Computed values

With r²SCAN+rVV10, we obtain for the reaction Hf(NEtMe)4 → Hf(NEtMe)3* + NEtMe* (Hf(NEtMe)4 = tetrakis(ethylmethylamido)hafnium) at a full inhibitor layer of butanal (bound by butanal → C4H7O* + ½ H2; 3.8 per nm²), less one molecule per cell, on bare Ru(0001) surface (slab cell with a surface area of 1.57 nm²) a dTS(Hf–N), reacting atoms of 3.30 angstrom and a dTS(N–Ru), reacting atoms of 2.09 angstrom.